## clean (110) surface of tungsten, one impact of a neutral 25 eV O atom, incident along the normal, on a line that passes 0.87 Å from W at the top and 0.84 Å from W 2.1 Å below the top, slab at 0 K
RPBE molecular dynamics results
remark: not checked against measurements; one trajectory, not a mean
largest depth attained by O along the inward normal from the uppermost host atom (negative above it): -0.52 Å
peak recoil energy among slab atoms: 3.47 eV

## β-phase Si3N4(0001), clean and reconstructed, one impact of a neutral 25 eV O atom, incident along the normal, on a line that passes 1.78 Å from N 0.8 Å below the top and 0.46 Å from Si 1.9 Å below the top, slab at 0 K
r2SCAN molecular dynamics results
remark: one trajectory, not a mean
largest depth attained by O along the inward normal from the uppermost host atom (negative above it): 0.96 Å
minimum projectile–N distance along the trajectory: 1.66 Å
minimum projectile–Si distance along the trajectory: 1.11 Å
highest recoil energy among the slab's silicon atoms: 13.53 eV
highest recoil energy among the slab's nitrogen atoms: 6.98 eV